Computed values

Task: estimate the DFT-PBEsol result for iridium at a substitutional site (Ir_Nb) in body-centered cubic niobium (remark: this method makes the host too soft in shear; this method missed its lab check).
Answer: rate of change of formation energy with (110) in-plane biaxial tensile strain 29 meV/% and strain derivative of the defect formation energy under uniaxial tension along [100] 18 meV/%